{"compound": "Mn₂CoAl", "space_group": "F4̄3m", "system": "Sb-on-Al substitution (SbAl), 1 in 8", "method": "PET-OMat-S (machine-learned potential)", "substitution energy [eV]": 1.2}
{"compound": "FeRuCo₈Cu₆", "space_group": "Fmmm", "method": "SevenNet-0 (machine-learned potential)", "volume [Å³/atom]": 12}
{"compound": "SrCa2Al", "space_group": "P4/mmm", "method": "LDA", "volume [Å³/atom]": 33}
{"compound": "MgBe₂Te₃", "space_group": "Cc", "system": "(010) slab, 18.9 Å film", "method": "r2SCAN+D3(BJ)", "surface energy [J/m2]": 0.5}
{"compound": "YTa₂N₄", "space_group": "Cmcm", "system": "As-on-N substitution (AsN) (next to 3 Ta and 2 Y), 1 in 24", "method": "OFR2", "remark": "doubtful: it includes the strain energy of another functional's geometry", "substitution energy [eV]": 4.9}
{"compound": "CaCu2GaGe", "space_group": "Imm2", "system": "neutral Ge vacancy, 25-atom cell, from the pure elements", "method": "MACE-MPA-0 (machine-learned potential)", "formation energy [eV]": 1.3}
{"compound": "LaCrP₂O₈", "space_group": "P3̄", "system": "neutral P monovacancy (VP), 36-atom cell, from the pure elements", "method": "r²SCAN", "remark": "doubtful: two programs disagree under PBEsol", "formation energy [eV]": 11.5}
{"compound": "TiIn", "space_group": "Pmma", "system": "(110) surface, 10.2 Å film", "method": "HSE", "calculated band gap [eV]": 0.0}
{"compound": "KBa2O6I", "space_group": "R-3", "system": "neutral F interstitial, 30-atom cell", "method": "r²SCAN", "net spin moment of the cell [μB]": 1, "largest spin moment on one atom [μB]": 0.517}
{"compound": "WMo₂Cr", "space_group": "F4̄3m", "method": "r2SCAN-L", "remark": "doubtful", "largest spin moment on one atom [μB]": 0.419}
{"compound": "Fe₃CoB₄", "space_group": "Cm", "method": "r²SCAN", "remark": "doubtful: it relaxed to a cell whose proportions differ from the given one's by over 8%", "energy of mixing from FeB and CoB in the Cmcm structure [meV/atom]": 20.67, "Poisson's ratio (Hill average)": 0.244, "longitudinal speed of sound in a polycrystal [km/s]": 8.305, "transverse speed of sound in a polycrystal [km/s]": 4.832, "elastic Debye temperature [K]": 798.7}
{"compound": "VZn₂CdGa₃", "space_group": "C2/m", "method": "r²SCAN", "mean distance from Zn to its 10 nearest neighbours [Å]": 2.752, "mean distance from Cd to its 10 nearest neighbours [Å]": 2.764}
{"compound": "SrLaPSe", "space_group": "R3m", "system": "neutral La-on-Sr antisite, 28-atom cell, from the pure elements", "method": "MS0", "remark": "doubtful: it includes the strain energy of another functional's geometry", "formation energy [eV]": -0.3}
{"compound": "Ti₄Mo", "space_group": "I4/m", "system": "(100) slab, 3.6 Å film", "method": "HISS", "calculated band gap [eV]": 0.0}
{"compound": "GdIr₂Si₂", "space_group": "I4/mmm", "system": "Zn-on-Si substitution (ZnSi), 1 in 10", "method": "r²SCAN", "remark": "not the ground state", "density of states within about 0.4 eV of the Fermi level [states/eV per atom]": 0.306, "spin polarisation near the Fermi level [%]": 0.20, "net spin moment of the cell [μB]": 35.27, "largest spin moment on one atom [μB]": 7.076}
{"compound": "NbW₂Mo₄", "space_group": "Fmmm", "system": "(110) slab, 3.9 Å film", "method": "r²SCAN", "work function [eV]": 4.2}